{"formula": "a-InGaZnO4", "case": "O atom (bonded to 1 In and 2 Ga; 2.50 Å from the defect) at an O vacancy holding two H (charge +2; as one H on metal and a hydroxyl; the missing O was bonded to 3 In and 1 Ga; nearest metals In at 2.1 Å, In at 2.2 Å, Ga at 2.3 Å, In at 2.4 Å and Ga at 3.4 Å)", "xc": "r2SCAN", "remark": "such values missed their lab check; a learned potential made the glass", "¹⁷O C_Q [MHz]": 6.39, "quadrupolar asymmetry parameter η_Q": 0.14}
{"formula": "amorphous indium gallium zinc oxide with an atomic ratio of In:Ga:Zn = 5:1:3", "case": "O atom (bonded to 3 In; 3.85 Å from the defect) at an O vacancy (charge +2; the missing O was bonded to 3 In; nearest metals In at 2.3 Å, In at 2.6 Å, In at 2.6 Å, Zn at 2.9 Å and In at 2.9 Å)", "xc": "HSE06 on r2SCAN geometries", "remark": "such values missed their lab check; a learned potential made the glass", "¹⁷O C_Q [MHz]": 6.78}
{"formula": "amorphous ternary oxide containing indium and gallium in a mole ratio of 1 to 1", "case": "O atom (bonded to 2 In and 2 Ga at 1.86 to 2.53 Å), quenched sample no. 4, free of defects", "xc": "HSE06 on r2SCAN geometries", "remark": "such values missed their lab check; a learned potential made the glass", "¹⁷O C_Q [MHz]": 4.10}
{"formula": "amorphous indium gallium zinc oxide with an atomic ratio of In:Ga:Zn = 4:2:3", "case": "O atom (bonded to 1 In, 1 Ga and 2 Zn; 2.94 Å from the defect) at an O vacancy holding two H (charge +2; as one H on metal and a hydroxyl; the missing O was bonded to 2 In and 2 Ga; nearest metals Ga at 1.8 Å, Ga at 2.2 Å, In at 2.4 Å, In at 2.5 Å and Zn at 3.5 Å)", "xc": "HSE06 on r2SCAN geometries", "remark": "such values missed their lab check; a learned potential made the glass", "¹⁷O C_Q [MHz]": 4.93}
{"formula": "amorphous indium gallium zinc oxide with an atomic ratio of In:Ga:Zn = 1:3:6", "case": "O atom (bonded to 1 Ga and 2 Zn; 3.25 Å from the defect) at an O vacancy (charge 0; the missing O was bonded to 1 In and 2 Zn; nearest metals Zn at 1.6 Å, Zn at 1.7 Å, In at 1.9 Å, Zn at 3.0 Å and Zn at 3.0 Å)", "xc": "HSE06 on r2SCAN geometries", "remark": "such values missed their lab check; a learned potential made the glass", "¹⁷O C_Q [MHz]": 6.12}
{"formula": "amorphous In-Zn oxide (In:Zn = 1:3)", "case": "O atom (bonded to 2 In and 2 Zn at 2.02 to 2.30 Å), defect-free, quenched sample 4", "xc": "HSE06 on r2SCAN geometries", "remark": "such values missed their lab check; a learned potential made the glass", "¹⁷O C_Q [MHz]": 2.29}
{"formula": "amorphous indium gallium zinc oxide with an atomic ratio of In:Ga:Zn = 10:1:1", "case": "O atom (bonded to 3 In at 2.01 to 2.22 Å), quenched sample no. 4, free of defects", "xc": "r2SCAN with semicore states", "remark": "such values missed their lab check; a learned potential made the glass", "¹⁷O C_Q [MHz]": 3.80}
{"formula": "amorphous indium gallium zinc oxide with an atomic ratio of In:Ga:Zn = 1:3:2", "case": "O atom (bonded to 2 Ga and 2 Zn at 1.90 to 2.06 Å), quenched sample no. 1, free of defects", "xc": "LAK on r2SCAN geometries", "remark": "such values missed their lab check; a learned potential made the glass", "¹⁷O C_Q [MHz]": 3.27}
{"formula": "amorphous indium gallium zinc oxide with an atomic ratio of In:Ga:Zn = 1:1:4", "case": "O atom (bonded to 2 In and 1 Zn; 3.61 Å from the defect) at interstitial H (charge +1; as a hydroxyl; nearest metals Zn at 2.4 Å, Zn at 2.4 Å, Zn at 2.5 Å, Zn at 2.7 Å and Zn at 2.8 Å)", "xc": "LAK on r2SCAN geometries", "remark": "such values missed their lab check; a learned potential made the glass", "¹⁷O C_Q [MHz]": 4.33}
{"formula": "amorphous indium gallium zinc oxide with an atomic ratio of In:Ga:Zn = 2:1:1", "case": "O atom (bonded to 1 In, 1 Ga and 1 Zn; 2.82 Å from the defect) at interstitial H (charge +1; as a hydroxyl; nearest metals In at 2.6 Å, In at 2.8 Å, In at 2.8 Å, In at 3.0 Å and Ga at 3.1 Å)", "xc": "r2SCAN", "remark": "such values missed their lab check; a learned potential made the glass", "¹⁷O C_Q [MHz]": 4.45, "quadrupolar asymmetry parameter η_Q": 0.13}
{"formula": "amorphous indium gallium zinc oxide with an atomic ratio of In:Ga:Zn = 4:1:1", "case": "O atom (bonded to 3 In and 1 Ga at 1.89 to 2.23 Å), quenched sample no. 3, free of defects", "xc": "r2SCAN with semicore states", "remark": "such values missed their lab check; a learned potential made the glass", "¹⁷O C_Q [MHz]": -1.93}
{"formula": "amorphous In-Ga oxide (In:Ga = 2:1)", "case": "O atom (bonded to 3 In at 2.07 to 2.21 Å), defect-free, quenched sample 1", "xc": "r2SCAN with semicore states", "remark": "such values missed their lab check; a learned potential made the glass", "¹⁷O C_Q [MHz]": 3.89}
{"formula": "amorphous In-Zn oxide (In:Zn = 1:5)", "case": "O atom (bonded to 4 Zn; 3.21 Å from the defect) (the higher in coupling of 2 such) at an O vacancy (charge 0; the missing O was bonded to 4 Zn; nearest metals Zn at 1.7 Å, Zn at 1.9 Å, Zn at 2.1 Å, Zn at 2.8 Å and Zn at 2.9 Å)", "xc": "LAK on r2SCAN geometries", "remark": "such values missed their lab check; a learned potential made the glass; it may ionize in a larger cell", "¹⁷O C_Q [MHz]": 1.52}
{"formula": "amorphous indium gallium zinc oxide with an atomic ratio of In:Ga:Zn = 2:3:1", "case": "O atom (bonded to 1 In and 2 Ga; 3.20 Å from the defect) at an O vacancy holding one H (charge +1; as H on metal; the missing O was bonded to 2 In and 1 Ga; nearest metals Ga at 1.7 Å, In at 2.1 Å, In at 3.3 Å, In at 3.5 Å and Ga at 3.6 Å)", "xc": "r2SCAN", "remark": "such values missed their lab check; a learned potential made the glass", "¹⁷O C_Q [MHz]": 6.34, "quadrupolar asymmetry parameter η_Q": 0.46}
{"formula": "amorphous In2O3", "case": "O atom (bonded to 3 In at 2.03 to 2.10 Å), defect-free, quenched sample 2", "xc": "LAK on r2SCAN geometries", "remark": "such values missed their lab check; a learned potential made the glass", "¹⁷O C_Q [MHz]": 5.56}